DFT results

Compound, Space group, Theory, Modulus of rigidity (G) [GPa], Elastic modulus [GPa]
thorium tellurite, P21/c, r2SCAN, 26, 66